Computed values

GeSi₃ in P4̄m2, #115, neutral missing germanium atom (v_Ge) (site 1 of 2), 48-atom cell, Si-rich | LAK (remark: doubtful: it includes the strain energy of another functional's geometry) | E_f: 3.20 eV
mercury(II) iodide, neutral missing iodine atom (v_I) (site 1 of 3) in a sheet, 24-atom cell, Hg-rich | r²SCAN | E_f: 1.44 eV
Sr2AuGe3 in Fmmm, neutral Au vacancy, 24-atom cell, from the pure elements | r²SCAN | E_f: 1.33 eV
Mg2Sc2Au2AgZn in P-4m2, neutral Au vacancy (site 2 of 2), 32-atom cell, from the pure elements | HSE (remark: doubtful: it includes the strain energy of another functional's geometry) | E_f: 2.31 eV